Calculated properties

With DFT (LDA), we obtain for AlZn₂Ni (P6₃/mmc, #194) a computed band gap of 0.00 eV.

With DFT-r2SCAN, we obtain for Ag2CdSiS2Se2 (C2) (+1.6% uniaxial strain along [010], other dimensions held) a computed band gap of 1.03 eV.

Calculations on TaFePb₂O₆ (P4/mmm, #123) with DFT (LDA) (remark: not the ground state) yield a computed band gap of 0.00 eV.

With MS0, we obtain for Tl₂TaTi₃C₂ (P3m1, #156) (pressurized to 3 GPa) a computed band gap of 0.00 eV.